First-principles data

amorphous InGaZnO4 (cooled at 3 K/ps), O atom (bonded to 1 In, 1 Ga and 1 Zn; 2.89 Å from the defect) at interstitial H (charge +1; as a hydroxyl; nearest metals Zn at 2.4 Å, Zn at 2.4 Å, In at 2.5 Å, Ga at 2.6 Å and Ga at 2.9 Å) by LAK on r²SCAN geometries (remark: such values missed their lab check; a learned potential made the glass; includes a lasting rearrangement of the glass) → oxygen-17 quadrupolar coupling C_Q 3.30 MHz